Computed values

According to GGA-PBEsol, rhombohedral Ge<sub>3</sub>O<sub>8</sub>Si (R-3) (-1.2% (0001) biaxial strain) has an electron effective mass of 0.22 electron masses.